Calculations on an O atom (bonded to 2 Ga and 1 Zn; 3.32 Å from the defect) at an O vacancy (charge 0; the missing O was bonded to 2 Ga and 1 Zn; nearest metals Ga at 1.5 Å, Ga at 1.6 Å, Zn at 2.7 Å, Ga at 3.0 Å and Ga at 3.5 Å) in In-Ga-Zn oxide (amorphous, 1:4:1 metal atomic ratio) with LAK on r2SCAN geometries (remark: such values missed their lab check; a learned potential made the glass) yield an oxygen-17 quadrupolar coupling C_Q of 2.89 MHz.

Calculations on the reaction 1/2 O2(g) → O(surface) on initially clean Rh(111) after adsorption of 5.4 O atoms per nm² (0.75 nm² slab cell) with RPBE//r2SCAN+rVV10 (remark: r2SCAN+rVV10 missed its lab check; r2SCAN+rVV10's magnetism here may be an artefact) yield a ΔE_r averaged over coverage from 0 to this value of -1.59 eV and an average reaction energy from 4.0 per nm² to this coverage of -1.23 eV.